At the r²SCAN level, Cr at the Σ13 (31-40)[0001] STGB in hcp Ru (substituting on the most compressed Ru site, one solute atom per 0.83 nm²) (remark: this method missed its lab check) shows a solute segregation energy, referenced to a substitutional site in bulk Ru (negative values favour segregation) of -0.33 eV.
At the r²SCAN level, Au segregant at the Ti-terminated Ru(0001)/TiN(111) coincidence interface (substituting for Ru 1.2 Å from the interface plane, one solute atom per 1.01 nm², matched at 16:13 surface cells, rotated by 13.9°, TiN strained by 0.3% and 0.3%) (remark: not checked against measurements; an idealized interface, with no sites tried inside the TiN) shows a solute segregation energy, referenced to a substitutional site in bulk Ru (negative values favour segregation) of -0.73 eV.